Computed values

| crystal | space group | system | theory | remark | result |
|---|---|---|---|---|---|
| α-cristobalite SiO₂(101) slab with single (Q3) silanols at a coverage of 4.9 nm⁻² | - | surface O atom (bonded to Si, and to Sb of the adsorbate; 0.4 Å below the adsorbate-free surface's top heavy atom) beside the adsorbed product of the step O-Sb(OEt)2* + Te(SiMe3)2 → O-Sb(OEt)(Te(SiMe3))* + SiMe3(OEt) (earlier: Sb(OEt)3 binds at O-H and loses OEt as EtOH), areal coverage of 0.61 per square nanometer | r2SCAN on r2SCAN+rVV10 geometries | the product may have lower forms; less sure, as electrons probably drifted into a level that the hole pulls down | q_Bader(O) with the core hole (hole charge included) -0.86 e |
| [TaO(C₅H₇O₂)₂(OH)](aq) | - | distorted octahedral, singlet, ligand bound by 4 carbonyl O; ligand, in any protonation state: acetylacetonate | ωB97M-V/SMD//B3LYP-D4 with no outer waters | - | highest occupied orbital eigenvalue εH -9.282 eV; lowest unoccupied molecular orbital (LUMO) energy (state may be diffuse) 0.030 eV; solvation energy from a continuum solvent model -98.1 kJ mol⁻¹; μ 14.07 D |
| Zn₂SnO₄ (P₄₁₂₂) with 6.25% Ta substitution for Zn (1.5×10²¹ cm⁻³) | - | ordered array of neutral impurities, 6 nearest-neighbor O, pure host's r2SCAN lattice, local symmetry 1, spin-orbit coupling neglected | HSE06 on r2SCAN geometries | not checked against measurements | mag. moment/dopant 1 μ_B; magnetisation projected onto the Ta atom 0.70 μ_B; contribution of Ta's neighbours to the magnetic moment 0.05 μ_B |
| gaseous Zr(NMe2)3(OSiH3)⁺ | - | doublet, cation of: tris(dimethylamido)(siloxo)zirconium | ωB97X-D3(BJ) | - | Hirshfeld partial charge on zirconium 0.79 e; lowest net charge (Hirshfeld) on an individual dimethylamide ligand -0.01 e; most positive Hirshfeld fragment charge of a dimethylamido (NMe2) ligand 0.40 e; Hirshfeld charge on the siloxide ligand -0.20 e; Hirshfeld spin population on the Zr atom -0.01; algebraically smallest sum of Hirshfeld atomic spin populations over one NMe2 ligand 0.02 |
| Ru(acac)2(CO)2 adsorbed on Ru(10-15) precovered with 8.9 H per nm² | - | 1.69 nm² cell, acac: acetylacetonate | rev-vdW-DF2 | - | longest Ru-C bond length in the adsorbate 2.24 angstrom |
| Si–N bond cleavage in the silicon nitride cluster model Si(NHSiH₃)F₂-NHSiH₃ by HF with HCl in aqueous solution | - | extra explicit H2O: 3, etchant: 1 mol/L, preassociated, mechanism: associative | ωB97M-V/SMD//B3LYP-D4 | this method missed its lab check; the change with temperature is unreliable; ωB97M-V's Si-N barriers are far below those from measured etch rates | activation free energy at 80 °C (largest rise from the reactants or any earlier minimum) 55.9 kJ mol⁻¹; log10 of the pseudo-first-order Eyring rate constant per bond in s⁻¹ at 80 °C and 1 mol/L preassociated etchant 4.6 |
| near-interfacial V_O (H added) in SiO₂/Si(001) | - | 0.5 Å into the a-SiO₂ from interface 1 | r2SCAN meta-GGA | one site in one model; not checked against measurements | binding energy Eb referenced to an isolated H atom, positive for a bound state, with the defect charge unchanged at +1 4.39 eV; binding energy Eb referenced to an isolated H atom, positive for a bound state, with the defect charge unchanged at 0 1.27 eV; binding energy Eb with respect to a free H atom (EF at the Si VBM, Eb > 0 if bound) 1.95 eV; energy required to remove H as a free atom with EF at the center of the Si bandgap 1.57 eV; binding energy relative to an isolated H atom with the Fermi level at the Si conduction band minimum (positive = bound) 1.28 eV |
| baddeleyite-type HfO₂ | - | Fe interstitial (Feᵢ), RTA at 300 K, q = +2, S = 2/2, n_def = 1×10²⁰ cm⁻³, without phonon–carrier scattering | PBEsol (partly with r2SCAN force constants) + T-matrix and Boltzmann transport | the same calculation in r2SCAN missed its lab check on dopants that give free carriers; the defect's scattering is probably a little low; leaves out scattering by the defect's spin or reorientation; the host's anharmonic force constants fit less well than usual; sensitive to a small gap between the defect's levels | upper cutoff frequency for 50% of the cumulative phonon thermal conductivity 2.1 THz; mean free path below which phonons carry 50% of the heat 41 nm |
| additional molybdenum atom in the amorphous Ge₂As₃Se₅ matrix | - | averaged over the lowest-energy site in each cell | HSE06 on r2SCAN geometries | not checked against measurements; a learned potential made the glass; the guest binds to a flaw of the glass in some cells | charge-state transition level (3+/+) referenced to the VBM 0.38 eV; charge-state transition level (+/0) referenced to the VBM 0.44 eV |
| otherwise bare InN(112̄0) | - | reaction H2(g) + CH3* → H* + CH4(g) (exchange with a surface group; the molecule's H atom bonds to the surface group's C atom, and the rest of the molecule stays on the surface) at a surface In atom, co-adsorbed H on an adjacent N, slab supercell with 1.40 nm² surface area per side | HSE06-D3(BJ)//r2SCAN+rVV10 | not checked against measurements | reactant adsorption energy (negative if bound) -0.16 eV; overall reaction energy, from separated reactants to separated products 0.12 eV; energy of the adsorbed products relative to the separated reactants, before desorption -0.27 eV; desorption energy of the volatile product 0.38 eV |
| SiH2Cl adsorbed on Ni-terminated δ-Ni2Si(100) (axes b < a < c) precovered with 5.7 CO per nm² | - | 1.05 nm² cell | optB88-vdW//rev-vdW-DF2 | the same calculation in rev-vdW-DF2 missed its lab check on clean surfaces; the layer rearranges into a higher form than its reference, and a lower one may exist | energy of formation from SiH₄(g), HCl(g) and H₂(g) -1.97 eV; ΔE_ads relative to the clean surface (positive = weaker adsorption) 0.54 eV |
| CW₂ | P3̄1m | dissolved Cd, chemical-potential range limited by precipitation of the pure elements or by vacancies forming spontaneously, without other compounds as competing phases | r2SCAN meta-GGA | this method missed its lab check | W-rich equilibrium activation enthalpy of diffusion via V_W, with its most stable site as the zero of energy 4.31 eV; activation energy for W-vacancy-mediated diffusion at equilibrium under C-rich conditions, referenced to the most stable site 4.27 eV |
| TiSi2 | Fddd | Os on Ti's site, rich limits set by the pure elements or spontaneous vacancies, ignoring other compounds | RPBE on r2SCAN geometries | not checked against measurements | heat of solution of bulk osmium at the Ti-rich limit 0.76 eV; heat of solution of bulk osmium at the Si-rich limit -0.79 eV |
| bulk AlP (F-43m) in which 1.56% of the phosphorus sites are occupied by germanium (impurity density 3.8×10²⁰ cm⁻³) | - | without spin-orbit coupling, r2SCAN cell size and shape kept as before doping, periodically spaced neutral dopants, local point group 3m | TASK on r2SCAN geometries | not checked against measurements; another form is close in energy, and other methods may prefer it; the valence band edge is ill-defined | calculated average energy above Ev of the dopant-induced gap band in the majority-spin channel 0.11 eV; calculated minimum energy E_min of the impurity-derived majority-spin gap states (vs. VBM) -0.02 eV; calculated majority-spin in-gap impurity band maximum above the valence band edge 0.23 eV; occupation of the spin-up (majority) impurity band in the bandgap 100 %; Ge character of the majority-spin in-gap impurity band 25 %; weight on the first coordination shell of Ge of the majority-spin impurity band (IB) within the bandgap 11 % |
| amorphous indium silicon oxide (In:Si = 14:1 in atomic ratio) with interstitial hydrogen | - | - | HSE06 (relaxed in HSE06) | a learned potential made the glass; not checked against measurements; the RPA puts such levels lower in energy | between-sample standard deviation of the +1/-1 thermodynamic transition level, with each charge state at its energetically most favorable site and the -1 state restricted to the hydride 0.16 eV |
| beta-Ga₂O₃ | - | C-vacancy pair (C_O–V_O), O sites: CN = 3 to Ga, d_avg = 1.91 Å, and CN = 4 to Ga, d_avg = 2.01 Å, M = 1 μB (q = +1), 0 μB (q = 0), metastable at q = 0 | HSE06 hybrid DFT | one charge is never the lowest (negative U); such energies were too low in their lab check | E_abs for electron photoemission to the conduction band from q = 0 (vertical) 1.99 eV |
| gas-phase dissociative ionization e⁻ + V(NtBu)Cl3 → V(NtBu)Cl2⁺ + Cl + 2 e⁻ | - | - | PBE0-D3(BJ)//ωB97X-D3(BJ) | not checked against measurements | thermochemical threshold Eth(0 K) 11.96 eV |
| diamond-cubic Ge | Fd-3m | C on Ge's site next to P on Ge's site, net spin 0 μB at charge +1 and 1 μB at charge 0 | HISS | a lower electronic state was found; the pair isn't bound at some charges; such values missed their lab check | E(q = +1, Req of q = 0) − E(q = +1, Req of q = +1) 0.91 eV |
| O₂Zr | Pca2₁ | Nb atom occupying a Zr lattice site (Nb_Zr), optimal growth conditions for doping, Nb at -0.82 eV and Zr at -3.63 eV on a chemical-potential scale where the pure elements are 0 | r2SCAN with HSE06 band edges | an unsure finite-size correction; not checked against measurements | formation energy at the VBM for charge state -5 25.56 eV |
| the reaction Mo(NH3)(PF3)2* → Mo(NH3)(PF3)* + PF3* on Mo/N-terminated β-Mo2N(001) | - | - | rev-vdW-DF2 | this method puts whole depositions too far uphill | energy change of the surface reaction, each species adsorbed on its own 0.52 eV |
| initially bare Cu2O(111), after adsorbing 7.3 HBr per nm² | - | removal of one surface atom as CuBr(g), 1.24 nm² cell | rev-vdW-DF2//r2SCAN+rVV10 | not checked against measurements; a rebuilt layer, which a real surface needn't reach; an upper bound | removal energy at the easiest site found, with any ligands taken from the surface 1.91 eV |
| H₃PO₄-assisted aqueous-phase reaction GeH(GeH₃)(OH)-GeH₃ + H2O (Ge–Ge cleavage, Ge cluster model) | - | 3 extra explicit H2O, [etchant] = 1 M, direct route, no adduct | ωB97M-V/C-PCM//B3LYP-D4 | this method missed its lab check | complexation free energy at 25 °C (reactant complex minus separated reactants) 32.5 kJ mol⁻¹; ΔG(TS1) vs. separated reactants (Ge-O forms, Ge-Ge breaks, H transfer, 25 °C) 159.8 kJ mol⁻¹; G(intermediate) − G(separated reactants) at 25 °C (bond broken, new group on the center) 165.6 kJ mol⁻¹; product-complex free energy at 25 °C, referenced to the free reactants 26.9 kJ mol⁻¹ |
| heterostructure of SiO₂ on 4H-SiC with (11̄00) substrate orientation | - | O atom (bonded to 3 Si at 1.72 to 1.84 Å; 4.8 Å from the defect's centre; 5.9 Å into the amorphous SiO2 from the other interface) at an O vacancy (charge +2; 4.6 Å into the amorphous SiO2 from the interface) in a stack | PBEsol ΔSCF on HSE06 geometries | atoms' shifts narrowly missed their lab check; one small model of the interface; atoms move off their sites; not converged with the cell's size | XPS binding-energy shift of O 1s from the same atom's defect-free value 2.79 eV; O 1s core-level shift in the initial-state approximation, with respect to the same atom in the absence of the defect 3.20 eV |
| aqueous [Ti(C6H4O2)(H2O)4]⁺ | - | octahedral, doublet, ligand bound by 2 phenolic O; ligand, in any protonation state: catecholate | ωB97M-V/SMD//B3LYP-D4 with no outer waters | - | lowest Wiberg bond order from Ti to the ligand's phenolic O 0.65; highest Wiberg bond order from Ti to the ligand's phenolic O 0.66; WBI_min(Ti–OH2) 0.31; highest Wiberg bond index (WBI) between Ti and a coordinated water molecule 0.35 |